Simulation summary

| Formula | Case | Theory | Remark | Result |
|---|---|---|---|---|
| W_2 supported on CH3-passivated Si(111), every top-layer Si atom capped by a single CH3 | most favorable adsorption geometry found, cluster unreacted with the surface | rev-vdW-DF2 | the same calculation in r2SCAN+rVV10 missed its lab check; rests on an intact structure that is metastable against reacting with the surface | −E_form per atom of the adsorbed cluster, relative to isolated adatoms (positive = stable) 2.58 eV; energy to remove one atom from the cluster as an isolated adatom 5.16 eV |
| Cu_3 on F-terminated TiN(111), F filling every site of the next N layer | most favorable adsorption geometry found, cluster unreacted with the surface | GGA-PBEsol | the same calculation in r2SCAN+rVV10 missed its lab check; a cluster changed between flat and heaped in this method; an idealized termination | −E_form per atom of the adsorbed cluster, relative to isolated adatoms (positive = stable) 1.55 eV; energy to remove one atom from the cluster as an isolated adatom 2.04 eV; E_form per atom (vs. bulk metal) 2.46 eV; per-atom atomization energy of the supported cluster, to free atoms and the bare surface 1.62 eV |
| Cu_2/α-cristobalite SiO2(101) with 4.9 single Si–OH groups per nm² | most favorable adsorption geometry found, cluster unreacted with the surface | rev-vdW-DF2 | the same calculation in r2SCAN+rVV10 missed its lab check | −E_form per atom of the adsorbed cluster, relative to isolated adatoms (positive = stable) 1.19 eV; energy to remove one atom from the cluster as an isolated adatom 2.38 eV; E_form per atom (vs. bulk metal) 1.95 eV; per-atom atomization energy of the supported cluster, to free atoms and the bare surface 1.65 eV |
| nickel cluster (n = 5) on a monolayer MoS2 support | most favorable adsorption geometry found, cluster unreacted with the surface | r2SCAN+rVV10 | this method missed its lab check | −E_form per atom of the adsorbed cluster, relative to isolated adatoms (positive = stable) 0.12 eV; energy to remove one atom from the cluster as an isolated adatom 0.22 eV; E_form per atom (vs. bulk metal) 1.45 eV; per-atom atomization energy of the supported cluster, to free atoms and the bare surface 3.39 eV; dissociation energy into adsorbed 3-atom and 2-atom clusters 0.29 eV |